Computed values

Crystal	Method	Remark	Result
amorphous Sb20Ge18Se62	r2SCAN+rVV10	a learned potential made the glass; this method failed its lab check; its conductivities tend to be low	Allen–Feldman thermal conductivity κAF at T = 600 K 0.155 W/(m·K)
a-Zn0.36Ga0.33W0.17In0.14O1.575	r2SCAN+rVV10	a learned potential made the glass; this method failed its lab check; its conductivities tend to be low	Allen–Feldman thermal conductivity κAF at T = 100 K 0.404 W/(m·K); Allen–Feldman thermal conductivity κAF at T = 150 K 0.513 W/(m·K); Allen–Feldman thermal conductivity κAF at T = 200 K 0.582 W/(m·K); Allen–Feldman thermal conductivity κAF at T = 250 K 0.630 W/(m·K); Allen–Feldman thermal conductivity κAF at T = 400 K 0.705 W/(m·K); Allen–Feldman thermal conductivity κAF at T = 500 K 0.728 W/(m·K)
a-Ga0.4In0.31Hf0.29O1.645	r2SCAN+rVV10	a learned potential made the glass; this method failed its lab check; its conductivities tend to be low	Allen–Feldman thermal conductivity κAF at T = 600 K 0.904 W/(m·K)
a-Ge29Sb7Te64	r2SCAN+rVV10	a learned potential made the glass; this method failed its lab check; its conductivities tend to be low	Allen–Feldman thermal conductivity κAF at T = 600 K 0.140 W/(m·K)
a-Sn0.36In0.35Zr0.17Zn0.12O1.705	r2SCAN+rVV10	a learned potential made the glass; this method failed its lab check; its conductivities tend to be low	Allen–Feldman thermal conductivity κAF at T = 100 K 0.446 W/(m·K); Allen–Feldman thermal conductivity κAF at T = 150 K 0.599 W/(m·K); Allen–Feldman thermal conductivity κAF at T = 200 K 0.707 W/(m·K); Allen–Feldman thermal conductivity κAF at T = 250 K 0.782 W/(m·K); Allen–Feldman thermal conductivity κAF at T = 400 K 0.898 W/(m·K); Allen–Feldman thermal conductivity κAF at T = 500 K 0.933 W/(m·K)
amorphous Si46N28B15C11 at 2.865 g/cm³	r2SCAN+rVV10	a learned potential made the glass; this method failed its lab check; its conductivities tend to be low	Allen–Feldman thermal conductivity κAF at T = 600 K 1.38 W/(m·K)
a-Ge0.5S0.3Si0.2	r2SCAN+rVV10	a learned potential made the glass; this method failed its lab check; its conductivities tend to be low	Allen–Feldman thermal conductivity κAF at T = 100 K 0.251 W/(m·K); Allen–Feldman thermal conductivity κAF at T = 150 K 0.284 W/(m·K); Allen–Feldman thermal conductivity κAF at T = 200 K 0.298 W/(m·K); Allen–Feldman thermal conductivity κAF at T = 250 K 0.306 W/(m·K); Allen–Feldman thermal conductivity κAF at T = 400 K 0.315 W/(m·K); Allen–Feldman thermal conductivity κAF at T = 500 K 0.317 W/(m·K)
a-Zn0.8Mg0.11Ga0.09O1.045	r2SCAN+rVV10	a learned potential made the glass; this method failed its lab check; its conductivities tend to be low	Allen–Feldman thermal conductivity κAF at T = 600 K 0.862 W/(m·K)